Q: What does RPBE//rev-vdW-DF2 give for SiH₃N(CH₃)₂ adsorbed on Si-terminated tetragonal WSi₂(112) precovered with 4.8 CH₃ per nm² (periodic surface cell of 1.24 square nanometres) (remark: the same calculation in rev-vdW-DF2 missed its lab check on clean surfaces)?
A: The adsorbate binding energy (negative = attractive) is 0.25 eV.

Task: estimate the rev-vdW-DF2 result for N₂* on Ru(0001) with C5H5 preadsorbed at 1.9 nm⁻² (periodic surface cell of 1.59 square nanometres) (remark: this method missed its lab check on clean surfaces).
Answer: adsorbate binding energy (negative = attractive) -0.86 eV

Task: estimate the RPBE//rev-vdW-DF2 result for NiCp(NO) adsorbed on Al/Ni-terminated NiAl(110) precovered with 10.7 H per nm² (periodic surface cell of 0.94 square nanometres) (remark: the same calculation in rev-vdW-DF2 missed its lab check on clean surfaces; the layer rearranges into a higher form than its reference, and a lower one may exist).
Answer: adsorbate binding energy (negative = attractive) -0.24 eV and shift in adsorption energy vs. the clean surface (positive if weaker) 0.33 eV

Task: estimate the r2SCAN+rVV10 result for CF2 adsorbed on Ge(111), with one H on each top Ge atom (coverage 0.80 per nm², intact) (remark: not checked against measurements; at best metastable, as a reacted form is lower in r2SCAN+rVV10).
Answer: electronic adsorption energy ΔE_ads, exothermic negative -0.28 eV

Task: estimate the optB88-vdW//rev-vdW-DF2 result for Si₃H₈ adsorbed on a silicon-terminated Mo₃Si(110) slab precovered with 8.9 chlorine atoms per nm² (periodic surface cell of 1.35 square nanometres) (remark: the same calculation in rev-vdW-DF2 missed its lab check on clean surfaces).
Answer: adsorbate binding energy (negative = attractive) -0.49 eV

Q: What does RPBE-D3//r2SCAN+rVV10 give for iPrOH adsorbed on Si(111), with one CH3 on each top Si atom (intact molecule, surface coverage 0.87 nm^-2) (remark: not checked against measurements)?
A: The electronic adsorption energy ΔE_ads, exothermic negative is -0.26 eV.

Task: estimate the optB88-vdW//rev-vdW-DF2 result for Rh(acac)(cod) adsorbed on Rh(111) precovered with 7.6 O per nm² (1.57 nm² cell, acac: acetylacetonate, cod: 1,5-cyclooctadiene) (remark: the same calculation in rev-vdW-DF2 missed its lab check on clean surfaces; the layer rearranges into a higher form than its reference, and a lower one may exist; the layer has a lower arrangement that the search missed; the search may have missed a lower arrangement of the layer).
Answer: adsorbate binding energy (negative = attractive) -1.95 eV and shift in adsorption energy vs. the clean surface (positive if weaker) 0.79 eV

Q: What does optB88-vdW//rev-vdW-DF2 give for CH₃N(CH₃)CH₂CHCH₂ adsorbed on the Al-terminated Ni₂Al₃(10-11) surface (remark: the same calculation in rev-vdW-DF2 missed its lab check)?
A: The adsorbate binding energy (negative = attractive) is -2.70 eV and the ΔE_form with CH₄, NH₃ and H₂ gases as the energy reference is 2.60 eV.

Task: estimate the ωB97M-V//r2SCAN+rVV10 result for EtSH adsorbed on bare amorphous HfO2 (coverage 0.84 per nm², intact) (remark: not checked against measurements; one small patch, and a learned potential made the glass; at best metastable, as a reacted form is lower in r2SCAN+rVV10).
Answer: electronic adsorption energy ΔE_ads, exothermic negative -1.50 eV

Q: What does HSE06-D3//r2SCAN+rVV10 give for SiMe3(NHSiMe3) adsorbed on bare wurtzite ZnO(10-10) (intact molecule, surface coverage 0.54 nm^-2) (remark: not checked against measurements; at best metastable, as a reacted form is lower in r2SCAN+rVV10)?
A: The electronic adsorption energy ΔE_ads, exothermic negative is -1.81 eV.

Q: What does ωB97M-V//r2SCAN+rVV10 give for RuCp2 adsorbed on fluorinated α-Al2O3(0001), with 5.1 terminal F and 5.1 bridging F per nm² (intact molecule, surface coverage 0.73 nm^-2) (remark: not checked against measurements; a bond of the surface opens)?
A: The electronic adsorption energy ΔE_ads, exothermic negative is -1.24 eV.

Q: What does r2SCAN+rVV10//rev-vdW-DF2 give for Ru(acac)2(CO)2 adsorbed on Al-terminated RuAl(100) precovered with 22.3 Ru per nm² (1.61 nm² cell, acac: acetylacetonate) (remark: the same calculation in rev-vdW-DF2 missed its lab check on clean surfaces; may include the slab's own magnetism; the program warned about an electronic state; the search may have missed a lower arrangement of the layer)?
A: The adsorbate binding energy (negative = attractive) is -5.54 eV.

Q: What does rev-vdW-DF2 give for adsorbed SiH₃Cl on NiSi(111) (mixed Ni/Si termination, Cl precoverage 6.9 nm⁻²) (periodic surface cell of 1.16 square nanometres) (remark: this method missed its lab check on clean surfaces)?
A: The adsorbate binding energy (negative = attractive) is -0.33 eV and the shift in adsorption energy vs. the clean surface (positive if weaker) is 0.02 eV.

Task: estimate the r2SCAN+rVV10//rev-vdW-DF2 result for adsorbed Ru(CO)₄ on the mixed Ru/Si-terminated (110) surface of CsCl-type RuSi with a precoverage of 14.4 Si atoms per nm² (periodic surface cell of 0.97 square nanometres) (remark: the same calculation in rev-vdW-DF2 missed its lab check on clean surfaces; an adsorbed state may be short-lived).
Answer: adsorbate binding energy (negative = attractive) -2.42 eV

Task: estimate the r2SCAN+rVV10//rev-vdW-DF2 result for Al(iPr-amd)(C2H5)2 adsorbed on Al/Cu-terminated θ-CuAl2(101) (iPr-amd: N,N'-diisopropylacetamidinate) (remark: the same calculation in rev-vdW-DF2 missed its lab check).
Answer: adsorbate binding energy (negative = attractive) -1.18 eV and formation energy (reference phases: Al(s), CH₄(g), NH₃(g), H₂(g)) 8.22 eV

Q: What does RPBE-D3//r2SCAN+rVV10 give for hydroxylated monoclinic ZrO₂(001) (7.5 bridging OH per nm²) with adsorbed NH₂ (intact molecule, surface coverage 0.93 nm^-2) (remark: not checked against measurements)?
A: The electronic adsorption energy ΔE_ads, exothermic negative is -0.83 eV.

Task: estimate the RPBE//rev-vdW-DF2 result for MoCl₅ adsorbed on Mo(321) with an O precoverage of 10.8 nm⁻² (periodic surface cell of 1.11 square nanometres) (remark: the same calculation in rev-vdW-DF2 missed its lab check on clean surfaces; the layer rearranges into a higher form than its reference, and a lower one may exist; an adsorbed state may be short-lived; it may split as it lands).
Answer: adsorbate binding energy (negative = attractive) -1.08 eV

Task: estimate the RPBE//rev-vdW-DF2 result for SiH₃CH₃ at Ni-terminated Ni₂Si(100) (δ phase, b < a < c axis convention) precovered by 5.7 Cl per nm² (periodic surface cell of 1.05 square nanometres) (remark: the same calculation in rev-vdW-DF2 missed its lab check on clean surfaces).
Answer: adsorbate binding energy (negative = attractive) -0.53 eV

Q: What does rev-vdW-DF2 give for aniline adsorbed on bare WC(0001), ending in W (intact molecule, surface coverage 1.14 nm^-2) (remark: the same calculation in r2SCAN+rVV10 missed its lab check)?
A: The electronic adsorption energy ΔE_ads, exothermic negative is -3.16 eV.

Q: What does RPBE//rev-vdW-DF2 give for Ir(EtCp)(chd) adsorbed on Ir(111) precovered with 5.6 NH per nm² (1.61 nm² cell, chd: 1,3-cyclohexadiene) (remark: the same calculation in rev-vdW-DF2 missed its lab check on clean surfaces; the layer rearranges into a lower form than its reference; the search may have missed a lower arrangement of the layer)?
A: The adsorbate binding energy (negative = attractive) is 0.50 eV.

Q: What does r2SCAN+rVV10 give for Hf(NMe2)4 adsorbed on bare tetragonal SrTiO3(001), TiO2-ended (intact molecule, surface coverage 0.83 nm^-2) (remark: not checked against measurements; partly dissociated, with a bond stretched by over 18%; the real surface's reconstruction is left out; at best metastable, as a reacted form is lower in r2SCAN+rVV10; a bond of the surface opens)?
A: The electronic adsorption energy ΔE_ads, exothermic negative is -4.41 eV.

Q: What does r2SCAN+rVV10 give for CH3COOH(ads) on clean Cu(110) (intact molecule, surface coverage 0.93 nm^-2) (remark: this method missed its lab check)?
A: The electronic adsorption energy ΔE_ads, exothermic negative is -0.93 eV.

Task: estimate the r2SCAN+rVV10//rev-vdW-DF2 result for Sc(acac)3 adsorbed on Al/Sc-terminated Al3Sc(111) precovered with 3.4 C2H5 per nm² (2.03 nm² cell, acac: acetylacetonate) (remark: the same calculation in rev-vdW-DF2 missed its lab check on clean surfaces; the layer rearranges into a higher form than its reference, and a lower one may exist).
Answer: adsorbate binding energy (negative = attractive) -1.48 eV and shift in adsorption energy vs. the clean surface (positive if weaker) 1.63 eV

Task: estimate the RPBE-D3//r2SCAN+rVV10 result for OH on bare (11-20)-oriented 4H-SiC (intact molecule, surface coverage 0.93 nm^-2) (remark: the same calculation in r2SCAN+rVV10 missed its lab check).
Answer: electronic adsorption energy ΔE_ads, exothermic negative -4.09 eV